Computed values

Calculations on the vacancy-yttrium pair (V_N–Y_Al) in wurtzite AlN (charge -1, spin 1, about Cs symmetry, nucleus: N with 4 Al at 1.86 to 1.95 Å, 3.65 Å from the atom with the most spin, mean of 2 alike) with r²SCAN on HSE06 geometries (remark: the ground state is unsure) yield a quadrupole coupling eQVzz/h of ¹⁴N of 0.13 MHz and a net spin on the atom (in its Voronoi cell) of 0.062 electrons.